Computed values

1. Ir3 Pt1 (100) surface (I4/mmm), 5.8-Å-thick slab: vdW-DF2 electron work function 5.49 eV
2. Eu1 Fe2 Si2 (101) surface (I4/mmm), 7.3-Å-thick slab: r2SCAN electron work function 4.50 eV
3. La4 Mg3 Y1 (110) surface (P4/mmm), 13.6-Å-thick slab: PBEsol electron work function 3.13 eV
4. CaAu2In2 (I4/mmm), (100) surface, 8.6 Å film: PBEsol electron work function 3.96 eV
5. In2 Se1, slab cut parallel to the (001) plane, ~9 Å thick, outermost In replaced by Tl: HSE06 electron work function 3.14 eV
6. Co7Ge3 (C2/m), (110) surface, 14.3 Å film: PBEsol electron work function 4.75 eV
7. Ag1 Bi2 F8 (110) surface (C2/m), 10.5-Å-thick slab: PBEsol electron work function 6.70 eV
8. In2 La6 Sb1, slab cut parallel to the (101̄0) plane, film thickness ~8 Å, plane indexed on the ordered lattice: PBEsol+SOC electron work function 3.16 eV
9. Sr2Pd2Ga (Immm), (100) surface, 8.6 Å film: LDA electron work function 2.48 eV
10. C3 Hf2 Ta2 (001) surface (C2/m), 5.3-Å-thick slab: r2SCAN electron work function 3.88 eV
11. Ca3 Ge2 In3 Rh1, slab cut parallel to the (101̄0) plane, film thickness ~13 Å, plane indexed on the ordered lattice, Sr replacing the outermost Ca atoms: r2SCAN electron work function 2.65 eV
12. Al1 Cr1 Fe2 (110) surface (P4/mmm), 3.9-Å-thick slab: rev-vdW-DF2 (remark: doubtful) electron work function 4.82 eV
13. Hf1 Nb1 Sn1 (001) surface (I4/mmm), 7.6-Å-thick slab: LDA electron work function 4.49 eV
14. TiPd2In (P63/mmc), (10-10) surface, 3.8 Å film: r2SCAN electron work function 4.42 eV
15. Ti3ZnAl2 (P4/mmm), (110) surface, 7.9 Å film: PBEsol electron work function 4.02 eV
16. Mn2Ga2Si (P-3m1), (10-10) surface, 10.4 Å film: rMS-RPBEl electron work function 4.20 eV
17. BaRh2In (P63/mmc), (10-10) surface, 4.0 Å film: BEEF-vdW electron work function 3.04 eV
18. Al1 Ge1 Sc1 (100) surface (P4/nmm), 15.4-Å-thick slab: r2SCAN electron work function 3.90 eV
19. Cu1 Ga1 Ir1 V1, slab cut parallel to the (110) plane, ~10 Å thick, outermost Cu replaced by Au: HISS (remark: doubtful: a missing or small moment may come from starting with too little spin, or none) electron work function 5.35 eV
20. Ag1 Au1 Hf1, slab cut parallel to the (110) plane, thickness: approx. 8 Å: r2SCAN electron work function 4.42 eV
21. In1 Pd1 Pt1 Sc1 (110) surface (F4̄3m), 6.9-Å-thick slab: HISS+SOC electron work function 4.30 eV
22. Bi3 O1 Se3 (0001) surface (P6₃/m), 9.0-Å-thick slab: PBEsol electron work function 4.10 eV
23. Si1 V5 (010) surface (Cmmm), 18.3-Å-thick slab: HSE12s electron work function 4.95 eV
24. Ag4 Pd3 (100) surface (Immm), 5.6-Å-thick slab: r2SCAN electron work function 4.54 eV
25. Lu1 Pt1 Sn1 (101̄0) surface (P6̄2m), 19.1-Å-thick slab: HSE06 electron work function 3.55 eV
26. Al1 Hf2 Ni4 Zn1 (112̄0) surface (P3̄m1), 10.1-Å-thick slab: r2SCAN electron work function 4.43 eV
27. Ag1 Mg1 Pt1 Zr1 (110) surface (F4̄3m), 9.3-Å-thick slab: BLYP electron work function 3.62 eV
28. Ni2 Te1 Y2 (112̄0) surface (P6̄m2), 8.0-Å-thick slab: HSE03 electron work function 3.56 eV
29. Ag3 Al2 Ga1 (010) surface (Pmmn), 17.5-Å-thick slab: r2SCAN electron work function 4.07 eV
30. Pd3 Sb2 (010) surface (Ibam), 16.3-Å-thick slab: HSE06 electron work function 4.65 eV
31. Nb1 P2 (110) surface (C2/m), 9.0-Å-thick slab: HSE06 electron work function 5.20 eV
32. Al5 Co4 Ir1 (110) surface (P4/mmm), 4.1-Å-thick slab: r2SCAN electron work function 4.87 eV